| formula | symmetry | functional | lattice thermal conductivity in its best direction at 300 K by the Boltzmann equation in r2SCAN [W/(m K)] |
|---|---|---|---|
| CdCu2GeTe2S2 | C2 | r²SCAN+rVV10 | 3.98 |